Si at the Σ9 (114)[1-10] symmetric tilt grain boundary in fcc Cu, 0.92 solute atoms per nm²
functional: RPBE
remark: the same calculation in r2SCAN missed its lab check; a lower structure may exist
E$_{seg}$ at the most stable site (reference: most stable site in bulk Cu, negative = bound): -0.09 eV